crystal & symmetry & case & theory & remark & result \\
\hline
IrRh$_2$Zn & #139 & - & TM & - & calculated energy band gap 0.00 eV \\
ScInPbCl$_6$ & #149 & - & r2SCANh & - & calculated E$_g$ (direct) 4.005 eV \\
PNO2Br6 & C2/m & - & HSE06+D3(BJ) & doubtful & harmonic average of the effective mass of holes over crystal directions 1.340 m₀ \\
TiHfZn4 & F-43m & - & DFT-r2SCAN & - & density of states within about 0.2 eV of the Fermi energy 0.385 states/eV per atom; electron spin polarization in an energy window around E$_F$ 8.79 % \\
CdSiF$_6$ & #148 & - & AM05 & - & calculated E$_g$ (direct) 5.096 eV \\
Pd$_2$AuInSn & #156 & - & DFT-PBEsol & - & volume 18.9 Å³/atom \\
La2B3C & Imm2 & - & DFT-r2SCAN & - & volume 12.9 Å³/atom \\
La$_2$YGa & #123 & fixed La$_2$YSn cell & SCAN+rVV10 & doubtful & density of states within about 0.2 eV of the Fermi energy 0.967 states/eV per atom \\